Computed values

With r²SCAN, we obtain for LaCm3(PO4)4 (No. 8) an effective mass of holes in a direction inclined at 9° to [101] of 20 m_0, a mh* (∥ b) of 27 m_0 and an effective mass of holes in a direction inclined at 9° to [10−1] of 46 m_0.
With r²SCAN+rVV10, we obtain for TlCaSeCl (R3m) an effective hole mass parallel to the ab plane of 1.6 m_0 and a c-axis hole mass mh,c of 0.43 m_0.
Calculations on K3Tl3PbO8 (No. 166) with r²SCAN yield an effective hole mass parallel to the ab plane of 2.1 m_0 and a c-axis hole mass mh,c of 7.9 m_0.
With r²SCAN, we obtain for Li3Mg2NbO6 (No. 70) a c-axis hole mass mh,c of 1.3 m_0, an effective hole mass parallel to a of 1.4 m_0 and a mh* (∥ b) of 9.8 m_0.
With r²SCAN, we obtain for KTlBaF6 (P-31c) an effective hole mass parallel to the ab plane of 5.8 m_0 and a c-axis hole mass mh,c of 3.5 m_0.
With r²SCAN+rVV10, we obtain for C9H24Al2N2 (P2/c) a c-axis hole mass mh,c of 11 m_0 and a mh* (∥ b) of 14 m_0.
Calculations on K2Ca2IrO6 (No. 12) with r²SCAN yield an effective hole mass parallel to a of 4.8 m_0 and a mh* (∥ b) of 43 m_0.
With r²SCAN+rVV10, we obtain for (H3O)Nd(SO4)2 (No. 14) a c-axis hole mass mh,c of 6.2 m_0 and a mh* (∥ b) of 46 m_0.
Calculations on Rb2PuCl6 (No. 186) with r²SCAN+rVV10 yield an effective hole mass parallel to the ab plane of 3.5 m_0 and a c-axis hole mass mh,c of 29 m_0.
With r²SCAN, we obtain for BaCaLaSbO6 (No. 2) a valence-band hole effective mass at an angle of 6° to the reciprocal axis c* of 1.8 m_0, an effective mass of holes in a direction inclined at 7° to [1−10] of 3.3 m_0 and an effective mass of holes in a direction inclined at 4° to [110] of 20 m_0.
With r²SCAN+rVV10, we obtain for Cs3AcNp2Te6 (No. 12) a hole effective mass at 13° from the a axis of 0.42 m_0, a valence-band hole effective mass at an angle of 13° to the reciprocal axis c* of 2.3 m_0 and a mh* (∥ b) of 2.4 m_0.
With r²SCAN+rVV10, we obtain for C6H18Cl2N6Pt (No. 14) an effective mass of holes in a direction inclined at 7° to [101] of 4.6 m_0.
Calculations on Na2HoPuTe4 (No. 10) with r²SCAN+rVV10 yield an effective hole mass parallel to a of 0.28 m_0, a mh* (∥ b) of 0.84 m_0 and an effective mass of holes along c* of 2.5 m_0.
With r²SCAN, we obtain for Ba7Nb4MoO20 (No. 156) an effective hole mass parallel to the ab plane of 3.3 m_0.
Calculations on RbPuSnSe3 (No. 11) with r²SCAN+rVV10 yield a mh* (∥ b) of 0.41 m_0, a hole effective mass at 17° from the a axis of 25 m_0 and a valence-band hole effective mass at an angle of 17° to the reciprocal axis c* of 41 m_0.
Calculations on C10H12O4 (No. 2) with r²SCAN+rVV10 yield an effective mass of holes in a direction inclined at 25° to [10−1] of 0.88 m_0, a hole effective mass mh* at 10° from [010] of 3.5 m_0 and an effective mass of holes in a direction inclined at 17° to [111] of 10 m_0.
Calculations on Rb2MoBrCl6 (P1) with r²SCAN+U+rVV10 yield an effective mass of holes at 14° to the bc-plane normal of 4.5 m_0, an effective mass of holes in a direction inclined at 12° to [01−1] of 7.8 m_0 and an effective mass of holes in a direction inclined at 23° to [1−1−1] of 21 m_0.
With r²SCAN+rVV10, we obtain for PaBr11 (P-1) an effective mass of holes in a direction inclined at 18° to [011] of 3.9 m_0, an effective mass of holes in a direction inclined at 22° to [10−1] of 5.3 m_0 and a hole effective mass at 26° from the normal to the ac plane of 8.4 m_0.
With r²SCAN, we obtain for Ba2Pb(AsO4)2 (No. 166) an effective hole mass parallel to the ab plane of 3.3 m_0 and a c-axis hole mass mh,c of 2.8 m_0.
Calculations on Bi3O2(PO4)2 (No. 2) with r²SCAN yield an effective mass of holes in a direction inclined at 17° to [1−10] of 9.7 m_0, an effective mass of holes at 25° to the bc-plane normal of 12 m_0 and a valence-band hole effective mass at an angle of 7° to c of 20 m_0.
With r²SCAN, we obtain for La2CrVS6 (No. 14) a valence-band hole effective mass at an angle of 2° to c of 1.5 m_0, a mh* (∥ b) of 2.8 m_0 and an effective mass of holes at 2° to the bc-plane normal of 4.4 m_0.
With r²SCAN+U, we obtain for epsilon-FeO(OH) (Pmn21) an effective hole mass parallel to a of 0.68 m_0, a mh* (∥ b) of 2.1 m_0 and a c-axis hole mass mh,c of 2.8 m_0.
Calculations on CoGa2IO8 (No. 65) with r²SCAN yield an effective hole mass parallel to a of 1.8 m_0 and a mh* (∥ b) of 5.0 m_0.
With r²SCAN, we obtain for Ca7H12Br2 (No. 174) an effective hole mass parallel to the ab plane of 11 m_0 and a c-axis hole mass mh,c of 1.6 m_0.
Calculations on CaLa3Mn4O10 (No. 7) with r²SCAN+U yield an effective hole mass parallel to a of 0.33 m_0 and a mh* (∥ b) of 4.9 m_0.
Calculations on TbAg(C2O4)(SO4)·H2O (No. 12) with r²SCAN+rVV10 yield a mh* (∥ b) of 1.9 m_0, a valence-band hole effective mass at an angle of 7° to c of 2.7 m_0 and an effective mass of holes at 7° to the bc-plane normal of 13 m_0.
With r²SCAN+rVV10, we obtain for CuSeO3 (C2/m) a hole effective mass at 4° from the a axis of 2.7 m_0, a mh* (∥ b) of 24 m_0 and a valence-band hole effective mass at an angle of 4° to the reciprocal axis c* of 25 m_0.
With r²SCAN+U, we obtain for NaFe(SeO3)2 (Pnma) an effective hole mass parallel to a of 2.1 m_0, a mh* (∥ b) of 7.9 m_0 and a c-axis hole mass mh,c of 13 m_0.
Calculations on Pd2GeO6 (No. 58) with r²SCAN yield a mh* (∥ b) of 2.1 m_0, a c-axis hole mass mh,c of 3.0 m_0 and an effective hole mass parallel to a of 3.4 m_0.
Calculations on Sr5Ca3Si4 (Pm) with r²SCAN yield an effective hole mass mh along the reciprocal axis a* of 0.65 m_0, a mh* (∥ b) of 0.65 m_0 and a c-axis hole mass mh,c of 7.2 m_0.
With r²SCAN+U, we obtain for Na2LaCeTi4O12 (No. 5) a mh* (∥ b) of 36 m_0, a hole effective mass at 4° from the a axis of 38 m_0 and a valence-band hole effective mass at an angle of 4° to the reciprocal axis c* of 49 m_0.
With r²SCAN+rVV10, we obtain for Ca2SiSe4 (P21/m) a mh* (∥ b) of 0.30 m_0, an effective mass of holes in a direction inclined at 5° to [101] of 1.4 m_0 and an effective mass of holes in a direction inclined at 15° to [10−1] of 1.9 m_0.